- Si_C near the 4H-SiC(1-100)/SiO2 interface, site coordinated to 4 Si in the 4H-SiC layer, at a distance of 2.1 Å from interface 2: HSE06 hybrid DFT (remark: one site in one model; shallow levels aren't counted; includes a wider rearrangement of the stack; its rebonding leaves an atom further out short of a bond; its depth differs with its charge) favored charge state with the Fermi energy at the 4H-SiC VBM 4 e, equilibrium charge state at E_F = E_C in 4H-SiC 0.00 e